Compound, Space group, Case, Theory, Electronic density of states near the Fermi level (within about 0.4 eV) [states/eV per atom]
α-Sn, Fd-3m, "Ni substituting for Sn, 1 in 32", LDA, 0.261
MgSc2B6, P6/mmm, -, r2SCAN+SOC, 0.209